r2SCAN-D4/SMD//B3LYP-D4 with no outer waters gives [In(H2O)6]^3+ + HS^- <=> [In(HS)(H2O)5]^2+ + H2O (aqueous) (ligand, in any protonation state: sulfide) (remark: the same calculation in ωB97M-V/SMD missed its lab check; the method's mean absolute error on like measurements is 8.8 log units) a log10 of the stability constant at 25 °C of 22.2. LC-ωPBE-D3(BJ)/SMD//B3LYP-D4 with no outer waters predicts that the aqueous-phase displacement of H2O from the [MnCl(H2O)5]²⁺ ion by Cl⁻ to form [MnCl2(H2O)4]⁺ (remark: the same calculation in ωB97M-V/SMD missed its lab check; the method's mean absolute error on like measurements is 8.8 log units) has a log10 of the stability constant at 25 °C of 13.0. r2SCAN-D4/SMD//B3LYP-D4 with no outer waters gives the aqueous equilibrium [Ce(H2O)9]⁴⁺ + C4H4O6²⁻ ⇌ [Ce(C4H4O6)(H2O)6]²⁺ + 3 H2O (ligand, in any protonation state: L-tartrate) (remark: the same calculation in ωB97M-V/SMD missed its lab check; the method's mean absolute error on like measurements is 8.8 log units) a log10 of the stability constant at 25 °C of 25.9. r2SCAN-D4/SMD//B3LYP-D4 with no outer waters gives C6H5N3 binding to [Ga(H2O)6]³⁺ in water (giving [Ga(C6H5N3)(H2O)5]³⁺ + H2O) (ligand, in any protonation state: benzotriazole) (remark: the same calculation in ωB97M-V/SMD missed its lab check; the method's mean absolute error on like measurements is 8.8 log units) a log10 of the stability constant at 25 °C of 0.9. PBE0-D3(BJ)/SMD//B3LYP-D4 with no outer waters gives [Zn(H2O)6]²⁺(aq) + C7H6N2(aq) ⇌ [Zn(C7H6N2)(H2O)5]²⁺(aq) + H2O (ligand, in any protonation state: benzimidazole) (remark: the same calculation in ωB97M-V/SMD missed its lab check; the method's mean absolute error on like measurements is 8.8 log units) a log10 of the stability constant at 25 °C of 2.7. ωB97M-V/SMD//B3LYP-D4 with no outer waters gives the aqueous equilibrium [Au(H2O)2]⁺ + I⁻ ⇌ [AuI(H2O)] + H2O (remark: this method missed its lab check; the method's mean absolute error on like measurements is 8.1 log units) a log10 of the stability constant at 25 °C of 19.1 and a standard molar Gibbs energy of reaction at 25 °C of -108.9 kJ mol⁻¹. ωB97M-V/SMD//B3LYP-D4 with no outer waters gives the reaction [In(NO3)(H2O)5]²⁺ + NO3⁻ ⇌ [In(NO3)2(H2O)4]⁺ + H2O in aqueous solution (ligand, in any protonation state: nitrate) (remark: this method missed its lab check; the method's mean absolute error on like measurements is 8.1 log units) a log10 of the stability constant at 25 °C of 1.6 and a standard molar Gibbs energy of reaction at 25 °C of -9.2 kJ mol⁻¹. LC-ωPBE-D3(BJ)/SMD//B3LYP-D4 with no outer waters predicts that the ligand substitution [Ru(H2O)6]³⁺ + C6H5O3⁻ → [Ru(C6H5O3)(H2O)4]²⁺ + 2 H2O in water (ligand, in any protonation state: maltolate) (remark: the same calculation in ωB97M-V/SMD missed its lab check; the method's mean absolute error on like measurements is 8.8 log units) has a log10 of the stability constant at 25 °C of 30.8. r2SCAN-D4/SMD//B3LYP-D4 with 12 explicit outer waters gives the aqueous ligand substitution [AuCl(H2O)] + Cl⁻ → [AuCl2]⁻ + H2O (remark: the same calculation in ωB97M-V/SMD missed its lab check; the method's mean absolute error on like measurements is 1.9 log units) a log10 of the stability constant at 25 °C of 5.3. r2SCAN-D4/SMD//B3LYP-D4 with 12 explicit outer waters gives the aqueous equilibrium [Co(H2O)6]²⁺ + C2O4²⁻ ⇌ [Co(C2O4)(H2O)4] + 2 H2O (ligand, in any protonation state: oxalate) (remark: the same calculation in ωB97M-V/SMD missed its lab check; the method's mean absolute error on like measurements is 1.9 log units) a log10 of the stability constant at 25 °C of 9.5. r2SCAN-D4/SMD//B3LYP-D4 with no outer waters predicts that the aqueous equilibrium [Hg(H2O)6]²⁺ + C2H3O2⁻ ⇌ [Hg(C2H3O2)(H2O)3]⁺ + 3 H2O (ligand, in any protonation state: acetate) (remark: the same calculation in ωB97M-V/SMD missed its lab check; the method's mean absolute error on like measurements is 8.8 log units) has a log10 of the stability constant at 25 °C of 11.0. r2SCAN-D4/SMD//B3LYP-D4 with 12 explicit outer waters gives the complex formation equilibrium [La(H2O)9]³⁺ + NH2OH ⇄ [La(NH2OH)(H2O)7]³⁺ + 2 H2O in aqueous medium (ligand, in any protonation state: hydroxylamine) (remark: the same calculation in ωB97M-V/SMD missed its lab check; the method's mean absolute error on like measurements is 1.9 log units) a log10 of the stability constant at 25 °C of 2.7. ωB97M-V/SMD//B3LYP-D4 with no outer waters predicts that coordination of the NO3⁻ anion to [In(NO3)2(H2O)4]⁺ in water to yield neutral [In(NO3)3(H2O)3] and release one H2O (ligand, in any protonation state: nitrate) (remark: this method missed its lab check; the method's mean absolute error on like measurements is 8.1 log units) has a log10 of the stability constant at 25 °C of 2.2 and a standard molar Gibbs energy of reaction at 25 °C of -12.7 kJ mol⁻¹. PBE0-D3(BJ)/SMD//B3LYP-D4 with no outer waters gives the reaction [Zn(H2O)6]²⁺ + NO3⁻ ⇌ [Zn(NO3)(H2O)5]⁺ + H2O in aqueous solution (ligand, in any protonation state: nitrate) (remark: the same calculation in ωB97M-V/SMD missed its lab check; the method's mean absolute error on like measurements is 8.8 log units) a log10 of the stability constant at 25 °C of 0.3. r2SCAN-D4/SMD//B3LYP-D4 with no outer waters gives the aqueous equilibrium [Hg(H2O)6]²⁺ + C3H3N2⁻ ⇌ [Hg(C3H4N2)(OH)(H2O)]⁺ + 4 H2O (ligand, in any protonation state: pyrazole) (remark: the same calculation in ωB97M-V/SMD missed its lab check; the method's mean absolute error on like measurements is 8.8 log units) a log10 of the stability constant at 25 °C of 29.2. LC-ωPBE-D3(BJ)/SMD//B3LYP-D4 with no outer waters predicts that the displacement of 3 H2O from [Hg(H2O)6]²⁺(aq) by C3H2O4²⁻(aq) to form [Hg(C3H3O4)(OH)(H2O)2](aq) (ligand, in any protonation state: malonate) (remark: the same calculation in ωB97M-V/SMD missed its lab check; the method's mean absolute error on like measurements is 8.8 log units) has a log10 of the stability constant at 25 °C of 18.3. LC-ωPBE-D3(BJ)/SMD//B3LYP-D4 with no outer waters predicts that the aqueous equilibrium [Cu(H2O)6]²⁺ + NO3⁻ ⇌ [Cu(NO3)(H2O)5]⁺ + H2O (ligand, in any protonation state: nitrate) (remark: the same calculation in ωB97M-V/SMD missed its lab check; the method's mean absolute error on like measurements is 8.8 log units) has a log10 of the stability constant at 25 °C of 1.8. ωB97M-V/SMD//B3LYP-D4 with 12 explicit outer waters predicts that the solution-phase equilibrium C6H12NO4⁻ + [Ni(H2O)6]²⁺ ⇌ [Ni(C6H12NO4)(H2O)2]⁺ + 4 H2O (solvent: water) (ligand, in any protonation state: bicinate) (remark: this method missed its lab check; the method's mean absolute error on like measurements is 1.8 log units) has a log10 of the stability constant at 25 °C of 11.1 and a standard molar Gibbs energy of reaction at 25 °C of -63.2 kJ mol⁻¹. ωB97M-V/C-PCM//B3LYP-D4 with no outer waters gives the aqueous equilibrium [Cu(H2O)4]⁺ + C3H5NO2S²⁻ ⇌ [Cu(C3H5NO2S)(H2O)]⁻ + 3 H2O (ligand, in any protonation state: L-cysteinate) (remark: the same calculation in ωB97M-V/SMD missed its lab check) a log10 of the stability constant at 25 °C of 21.8. r2SCAN-D4/SMD//B3LYP-D4 with no outer waters predicts that the solution-phase equilibrium C5H7O2⁻ + [Pd(H2O)4]²⁺ ⇌ [Pd(C5H7O2)(H2O)2]⁺ + 2 H2O (solvent: water) (ligand, in any protonation state: acetylacetonate) (remark: the same calculation in ωB97M-V/SMD missed its lab check; the method's mean absolute error on like measurements is 8.8 log units; a structure keeps a stray imaginary mode) has a log10 of the stability constant at 25 °C of 30.8. DLPNO-CCSD(T)/CBS//B3LYP-D4 plus ωB97M-V/SMD solvation with no outer waters predicts that the addition of one HS⁻ ligand to [Cu(H2O)4]⁺ in water to form neutral [Cu(HS)(H2O)] with loss of 3 H2O (ligand, in any protonation state: sulfide) (remark: the same calculation in ωB97M-V/SMD missed its lab check; the method's mean absolute error on like measurements is 9.5 log units) has a log10 of the stability constant at 25 °C of 24.2. DLPNO-CCSD(T)/CBS//B3LYP-D4 plus ωB97M-V/SMD solvation with no outer waters gives the aqueous equilibrium [Sn(H2O)5]²⁺ + C2O4²⁻ ⇌ [Sn(C2O4)(H2O)2] + 3 H2O (ligand, in any protonation state: oxalate) (remark: the same calculation in ωB97M-V/SMD missed its lab check; the method's mean absolute error on like measurements is 9.5 log units) a log10 of the stability constant at 25 °C of 24.8. PBE0-D3(BJ)/SMD//B3LYP-D4 with no outer waters gives the solution-phase equilibrium CN⁻ + [Cu(H2O)6]²⁺ ⇌ [Cu(CN)(H2O)4]⁺ + 2 H2O (solvent: water) (ligand, in any protonation state: cyanide) (remark: the same calculation in ωB97M-V/SMD missed its lab check; the method's mean absolute error on like measurements is 8.8 log units) a log10 of the stability constant at 25 °C of 16.7. PBE0-D3(BJ)/SMD//B3LYP-D4 with no outer waters gives the aqueous equilibrium [Cu(H2O)6]²⁺ + P2O7⁴⁻ ⇌ [Cu(P2O7)(H2O)4]²⁻ + 2 H2O (ligand, in any protonation state: pyrophosphate) (remark: the same calculation in ωB97M-V/SMD missed its lab check; the method's mean absolute error on like measurements is 8.8 log units) a log10 of the stability constant at 25 °C of 33.3.